We ran DFT (PBE) on Mg6SnZnSe8 [C2/m] (-1% biaxial strain in the (001) plane) (remark: doubtful: the gap is so narrow that the bands may be inverted) and found that its me* is 0.28 mₑ.
We ran mBJ on Ge4SeSn4Te7 [Cm] (remark: doubtful) and found that its me* is 0.25 mₑ.
We ran mBJ on HfO6Pb2Ti [Fm-3m] (ε_[110] = +2.4%, uniaxial) and found that its me* is 1.13 mₑ.
We ran PBEsol+D3(BJ) on Ca2O8P2Sr [R-3m] (ε_[0001] = +2.4%, uniaxial) and found that its me* is 1.16 mₑ.
We ran DFT (PBEsol) on Ba4O12SnZr3 [P4/mmm] and found that its me* is 0.59 mₑ.
When TlSe-type InTe2Tl is calculated with GLLB-SC, the me* is 0.17 mₑ.
We ran DFT (PBE) on Be3Hg2Te6Zn [P3m1] and found that its me* is 0.09 mₑ.
When HLaO [Fddd] (under 12 GPa pressure) is calculated with r2SCAN+SOC, the me* is 0.52 mₑ.